First-principles data

a dielectric-dependent hybrid + spin-orbit coupling run on β-Ga₁.₅In₀.₅O₃/β-In₀.₂₅Al₀.₇₅GaO₃ grown on β-In₀.₂₅Ga₁.₇₅O₃(001) (remark: this method failed a lab check: barrier for holes) finished: band offset VBM(β-Ga1.5In0.5O3) − VBM(β-In0.25Al0.75GaO3) = 0.0884 eV
HSE06 + spin-orbit coupling run on Ga₀.₇₅In₀.₂₅N/Ga₀.₆₂₅Al₀.₃₇₅N grown on GaN(0001) (remark: this method failed a lab check: barrier for holes) finished: band offset VBM(In₀.₂₅Ga₀.₇₅N) − VBM(Al₀.₃₇₅Ga₀.₆₂₅N) = 0.499 eV